compound	symmetry	case	functional	remark	result
In3Ga2AlN6	Cm	neutral Ga vacancy (site 1 of 2), 36-atom cell	PBE	-	theoretical gap between filled and empty levels 0.017 eV
YAuPb	-	(110) slab, t ≈ 10 Å, outermost Au atoms replaced with Hg	PBEsol	-	density of states within about 0.2 eV of the Fermi level 0.667 states/eV per atom
Ag2Cu	-	(0001) film, about 13 Å thick ({111} on the underlying cubic axes), with Au for the outermost Ag	PBEsol	doubtful: the k-mesh, or the interpolation on it, may be too coarse	work function 4.93 eV
ZrOsP	P31m	substitutional sulfur on the phosphorus site (S_P) (next to 6 Os and 3 Zr), 1 out of 9	r2SCAN	-	lattice constant a 6.407 Å; lattice constant c 3.899 Å; mean distance from the doped site to its 9 nearest neighbours 2.585 Å; change in volume per atom 0.274 %
TiSiGe	P2/c	(001) surface, 6.3 Å film	revPBE	-	density of states within about 0.2 eV of the Fermi level 0.468 states/eV per atom
SnGeSi2O8	Cmm2	neutral vacant oxygen site (Va_O) (next to 1 Ge, 1 Si and 1 Sn), 24-atom simulation cell	PBE0	-	theoretical widest gap near the Fermi level 3.782 eV; theoretical gap between filled and empty levels 3.782 eV
SnSiO4	P21	-	PBEsol	-	shear modulus (Hill average) 25.28 GPa; Young's modulus (Hill average) 56.93 GPa; highest zone-centre vibration of the computed cell 1059 cm⁻¹; Poisson's ratio (Hill average) 0.126; longitudinal speed of sound in a polycrystal 3.857 km/s; transverse speed of sound in a polycrystal 2.523 km/s
Cd2AsI	R3m	-	PBEsol	-	lattice constant a 4.469 Å; lattice constant c 22.54 Å
1T-iridium ditelluride	-	-	PBE	-	density of states within about 0.2 eV of the Fermi level 0.613 states/eV per atom; mean Fermi velocity 5.310 10⁵ m/s
YSc4Al3N8	Pm	-	PBEsol	-	theoretical band gap 0.37 eV
Mg2SnGeN4	Pc	-	GLLB-SC	-	electron effective mass 0.25 m_e
Mg3Zn5Te8	Pmm2	-	PBE	-	theoretical widest gap near the Fermi level 1.643 eV; theoretical gap between filled and empty levels 1.643 eV
NiH (nickel hydride)	Fm-3m	-	PBE	doubtful	density of states within about 0.2 eV of the Fermi level 0.419 states/eV per atom
vacancy-ordered double perovskite cesium tellurium chloride(111) slab	-	12.1-Å-thick slab	HSE06@PBE	-	theoretical smallest direct gap 3.635 eV
TiCuAl2(110) slab	P4/mmm	8.1-Å-thick slab	PBEsol	-	mean distance to the nearest neighbour 2.584 Å; distance between the film's outermost nuclei 6.111 Å; shortest distance between two atoms 2.516 Å
TaC (tantalum carbide)	-	(001) slab, t ≈ 9 Å, outermost Ta atoms replaced with Zr	PBEsol	-	density of states within about 0.2 eV of the Fermi level 0.245 states/eV per atom